At the r2SCAN, static, by perturbation theory level, cubic Cs3BiO3 (cesium bismuth oxide) [P213, cubic] shows a powder average of the second-order non-linear coefficient d at zero frequency of 0.17 pm/V and a maximum static SHG coefficient for parallel polarizations of 0.23 pm/V.

According to DFT-PBEsol, hexagonal Ti2InB2 (titanium indium boride) [P-6m2, hexagonal] has a ρ(300 K) for 8 nm × 8 nm wire of 23.1 μΩ·cm.

At the DFT-HSE06 level, orthorhombic CsLuZnSe3 (cesium lutetium zinc selenide) [Cmcm, orthorhombic] shows a computed smallest direct band-gap energy E_g,dir of 3.19 eV, a mass per unit volume of 5.61 g/cc and an energy above the convex hull of competing phases of -36 meV atom⁻¹.

At the DFT-HSE06 level, rhombohedral Ba4N2HI [R-3m, rhombohedral] shows a computed band gap of 2.0 eV.

At the DFT-PBEsol level, tetragonal NiPtZn2 intermetallic [I4/mmm, tetragonal] shows a ρ_ph(300 K) along the most conductive axis of 2.59 μΩ·cm, a maximum-to-minimum directional resistivity ratio of 1.90, a Ziman resistivity ρ_e-ph at T = 77 K of 0.65 μΩ·cm, a temperature coefficient of the phonon-limited resistivity at 300 K of 0.36 % per K, a Drude relaxation time at 300 K of 29.2 fs and an unscreened plasma energy ħω_p calculated with the PBEsol functional of 6.66 eV.

At the r2SCAN, of the electrons alone, at long wavelengths level, monoclinic LiCa2SiN3 [C2/m, monoclinic] shows an index of refraction of 2.184 and an optical birefringence of 0.068.

At the DFT-r2SCAN level, monoclinic LuSc(BO3)2 [P21/c, monoclinic] shows a larger of the average electron and hole effective masses of 2.57 m0 and a ⟨m*⟩(heavier carrier)/⟨m*⟩(lighter carrier) of 1.34.

At the DFT-r2SCAN level, Lu5Y2Pd4Ag2 [I4/mmm] shows an enthalpy of formation of -0.7 eV per atom.